crystal, system, theory, remark, conduction band edge at M with respect to the vacuum level above the slab [eV], share of the CBM partial charge density in layer 1 from the bottom [%], share of the CBM partial charge density in layer 2 from the bottom [%], share of the CBM partial charge density in layer 3 from the bottom [%], share of the CBM partial charge density in layer 4 from the bottom [%], share of the CBM partial charge density in layer 5 from the bottom [%]
5-layer stack of BN in Ab Bc Ab Ca Ac stacking, "sites lettered from the bottom, anions in capitals", HSE06 on r²SCAN+rVV10 geometries, not checked against measurements, -1.119, 7, 44, 28, 16, 4